| compound | symmetry | system | method | remark | result |
|---|---|---|---|---|---|
| rhombohedral ordered Mg0.5Cd0.5O | R3m, No. 160 | - | DFT (LDA) | - | average volume per atom 13.7 Å³/atom |
| tetragonal ordered In0.2Al0.8Sb | I-4, No. 82 | fixed GaAl4Sb5 cell | GW (G₀W₀@PBEsol) | - | calculated direct band gap 2.031 eV |
| orthorhombic GaRhTiW | Imm2, No. 44 | - | MACE-MPA-0 (machine-learned potential) | - | average volume per atom 14.8 Å³/atom |
| AgScGeO4 | I-4 | on the lattice of AgAlGeO4 | DFT-HSE06 | - | calculated bandgap energy 3.33 eV |
| tetragonal AgAlGeO4 | I-4, No. 82 | - | DFT-PBEsol | - | static dielectric constant ε0 7.3 |
| tetragonal LiO4PZn | I-4, No. 82 | - | PET-OMAD-S+D3(BJ) (machine-learned potential) | - | VRH shear modulus G 24.70 GPa; VRH Young's modulus 66.19 GPa; elastic stiffness coefficient c11 90.62 GPa; elastic stiffness coefficient c12 47.75 GPa; elastic stiffness coefficient c13 64.12 GPa; elastic stiffness coefficient c33 92.68 GPa |
| rhombohedral B2KNbO6 | R-3, No. 148 | - | DFT-r2SCAN | - | static dielectric constant ε0 11.6 |
| Cs2RbZn3H9 | R-3m | - | PBEsol+D3(BJ) | doubtful: it includes the strain energy of another functional's geometry | enthalpy of formation -0.11 eV atom⁻¹ |
| NbGa | Cmcm | -1% biaxial strain in the (010) plane | DFT-PBEsol | - | average volume per atom 16.0 Å³/atom |
| monoclinic GeNa2S3TeZn | Cm, No. 8 | - | DFT-PBEsol | - | enthalpy of formation -0.67 eV atom⁻¹ |
| cubic AlRu | P2_13, No. 198 | fixed PtAl cell | r²SCAN+SOC | - | DOS within ~0.2 eV of EF 0.778 states/eV per atom |
| MoSi2-type AlAu2 | - | - | PET-OMAD-S (machine-learned potential) | - | lowest optical-branch frequency at the BZ center (negative for an imaginary mode) 88.59 cm-1 |